Relaxed structures from a DFT study of the reaction SiH3Cl* → SiH3* + Cl* on Si-terminated MnP-type RhSi(011) (axes b < a < c) precovered with 4.4 PF3 per nm²

They can include metastable forms and reference structures, such as a clean host or a free molecule. Learned potentials proposed many of the starting structures, and made any amorphous part.

A slab (F21P7Rh48Si48), relaxed in rev-vdW-DF2 with the first 48 atoms held:
124
Lattice="13.2151 0 0 -5.5688 11.9845 0 0 0 25" pbc="T T F"
Si 12.645 1.027 6
Si 5.431 1.414 6
Si 7.949 4.023 6
Si 0.735 4.41 6
Si 3.253 7.019 6
Si 9.255 7.406 6
Si -1.443 10.016 6
Si 4.559 10.403 6
Rh 10.353 0.718 6.726
Rh 1.421 2.201 6.726
Rh 5.657 3.714 6.726
Rh 9.94 5.197 6.726
Rh 0.961 6.71 6.726
Rh 5.244 8.194 6.726
Rh -3.735 9.707 6.726
Rh 0.548 11.19 6.726
Rh 3.475 0.243 6.992
Rh 7.711 1.756 6.992
Rh -1.221 3.239 6.992
Rh 3.015 4.752 6.992
Rh 7.298 6.235 6.992
Rh -1.681 7.748 6.992
Rh 2.602 9.231 6.992
Rh 6.838 10.744 6.992
Si 3.701 2.543 7.718
Si 9.702 2.93 7.718
Si -0.995 5.539 7.718
Si 5.006 5.926 7.718
Si 7.524 8.535 7.718
Si 0.31 8.922 7.718
Si 2.828 11.531 7.718
Si -4.386 11.918 7.718
Si 0.161 2.173 8.795
Si 6.162 2.559 8.795
Si 8.68 5.169 8.795
Si 1.466 5.556 8.795
Si 3.984 8.165 8.795
Si -3.23 8.552 8.795
Si -0.712 11.161 8.795
Si 5.289 11.548 8.795
Rh 6.848 0.35 9.521
Rh 11.084 1.863 9.521
Rh 2.152 3.346 9.521
Rh 6.388 4.859 9.521
Rh -2.544 6.343 9.521
Rh 1.692 7.856 9.521
Rh 5.975 9.339 9.521
Rh -3.004 10.852 9.521
Rh 4.212 1.403 9.723
Rh 8.458 2.915 9.724
Rh -0.478 4.4 9.731
Rh 3.749 5.915 9.738
Rh 8.036 7.397 9.732
Rh -0.941 8.897 9.726
Rh 3.342 10.39 9.735
Rh 7.581 11.904 9.735
Si 9.172 0.677 10.5
Si 1.892 1.109 10.516
Si 4.422 3.704 10.464
Si 10.416 4.096 10.51
Si -0.229 6.673 10.53
Si 5.712 7.095 10.524
Si 8.279 9.67 10.505
Si 1.016 10.08 10.519
Si 5.603 0.446 11.605
Si 11.722 0.769 11.625
Si 0.912 3.462 11.645
Si 7.041 3.774 11.598
Si 9.413 6.449 11.609
Si 2.307 6.78 11.649
Si 4.722 9.438 11.63
Si -2.342 9.765 11.615
Rh 3.307 0.174 12.223
Rh 7.753 1.567 12.182
Rh -1.392 3.184 12.221
Rh 7.128 6.168 12.225
Rh -1.662 7.577 12.235
Rh 2.43 9.171 12.237
Rh 6.856 10.546 12.231
Rh 3.006 4.587 12.276
Rh 5.02 2.615 12.467
Rh 0.678 1.157 12.791
Rh 9.17 4.141 12.838
Rh 0.321 5.611 12.846
Rh 4.498 7.142 12.824
Rh 8.864 8.571 12.812
Rh 4.171 11.582 12.832
Rh -0.187 10.194 12.853
Si -4.128 10.917 12.947
Si 9.96 1.945 12.986
Si 2.748 2.345 13.018
Si 5.268 4.898 12.981
Si -2.015 5.347 12.981
Si 6.532 8.334 13.013
Si 1.851 11.36 12.955
Si 0.537 7.971 13.052
P 8.382 4.023 14.924
P 9.263 8.041 14.93
P 0.244 1.069 14.98
P 0.391 5.187 15.033
P 4.045 7.064 15.004
P -0.597 10.743 14.984
P 4.249 11.174 15.019
F 7.394 2.858 15.332
F 9.922 6.681 15.428
F 0.381 11.882 15.516
F 12.061 1.404 15.638
F 7.559 5.2 15.592
F 2.635 7.403 15.639
F -1.921 11.39 15.561
F -0.621 4.159 15.69
F 3.218 10.169 15.686
F 1.69 4.715 15.792
F 4.307 5.713 15.793
F -3.013 8.995 15.764
F 5.541 10.685 15.779
F -5.056 11.693 15.756
F 9.475 0.429 15.941
F 1.147 1.972 15.913
F 4.929 7.978 15.943
F 8.043 8.05 15.938
F 0.026 6.415 15.963
F 9.44 3.824 16.078
F -0.323 9.704 16.141
